Benchmark for UNiSi2 (Cmcm)

Net moment
- calculated, DFT (r2SCAN): 0 μB/atom
- measured: 0.28 μB (saturation moment per atom, CeNiSi2 type)